- indium zinc oxide (amorphous, 2 In per 1 Zn), In atom (bonded to 6 O; to 5 O without the defect; 2.83 Å from the defect) at an O vacancy holding one H (charge +1; as H on metal; the missing O was bonded to 4 In; nearest metals In at 1.9 Å, In at 2.4 Å, In at 2.4 Å, In at 2.8 Å and Zn at 3.5 Å): DFT (r2SCAN) (remark: such values missed their lab check, which had only other elements; a learned potential made the glass) quadrupole coupling constant C_Q of ¹¹⁵In 377 MHz, quadrupolar asymmetry 0.42
- amorphous In-Zn oxide (In:Zn = 1:2), In atom (bonded to 6 O; 2.87 Å from the defect) at interstitial H (charge -1; as H on metal; nearest metals In at 1.8 Å, Zn at 1.9 Å, Zn at 2.1 Å, In at 2.9 Å and In at 2.9 Å): HSE06 on r2SCAN geometries (remark: such values missed their lab check, which had only other elements; a learned potential made the glass; usually not the lowest form at this charge; the sign means little, as η is near 1) quadrupole coupling constant C_Q of ¹¹⁵In 106 MHz
- amorphous InGaZnO_x (In/Ga/Zn molar ratio 3/2/1), In atom (bonded to 6 O; 3.61 Å from the defect) at an O vacancy (charge +2; the missing O was bonded to 2 In, 1 Ga and 1 Zn; nearest metals In at 2.3 Å, In at 2.3 Å, Ga at 2.3 Å, Zn at 2.4 Å and Ga at 3.6 Å): DFT (r2SCAN) (remark: such values missed their lab check, which had only other elements; a learned potential made the glass; includes a lasting rearrangement of the glass) quadrupole coupling constant C_Q of ¹¹⁵In 217 MHz, quadrupolar asymmetry 0.62
- amorphous In-Ga-Zn oxide (In:Ga:Zn = 3:1:1), In atom (bonded to 4 O and 1 H; to 4 O without the defect; 1.76 Å from the defect) at interstitial H (charge -1; as H on metal; nearest metals Zn at 1.7 Å, In at 1.8 Å, Zn at 2.8 Å, Ga at 3.1 Å and In at 3.2 Å): LAK on r2SCAN geometries (remark: such values missed their lab check, which had only other elements; a learned potential made the glass; usually not the lowest form at this charge) quadrupole coupling constant C_Q of ¹¹⁵In -376 MHz